Calculated properties

| Formula | Symmetry | System | Functional | Remark | Result | experiment |
|---|---|---|---|---|---|---|
| cubic MgMnCoPt | F-43m | at the lattice parameters of MgMnRhPt | LDA (VWN) | - | total magnetic moment per atom 1.1 Bohr magnetons per atom | - |
| Er3GaO | Pm-3m | - | HSE06 | - | computed VBM–CBM gap 0.0 eV | - |
| Ni12MgSi3 | P4/mmm | - | PBEsol | without LO-TO splitting | highest-frequency Γ mode without LO–TO splitting 371 cm^-1 | - |
| In4AlP3As2 | I-4m2 | - | PBEsol | doubtful | orientationally averaged electronic relative permittivity εr,∞ 13.37; long-wavelength index of refraction (isotropic average) 3.656 | - |
| cubic elemental selenium | Pm-3m | - | HISS | - | computed VBM–CBM gap 0.0 eV | Se (trigonal): band gap 1.8 eV (300 K, direct) |
| orthorhombic C4H6O2 | Fdd2 | - | PBEsol+D3(BJ) | - | cell volume per atom 9 Å³ per atom | - |
| tetragonal Rb2In2PbSn | P4mm | - | PBEsol | - | enthalpy of formation -0.2 eV atom⁻¹ | - |
| trigonal ScSiSe3 | P-31m | - | LDA | without LO-TO splitting | highest-frequency Γ mode without LO–TO splitting 574 cm^-1 | - |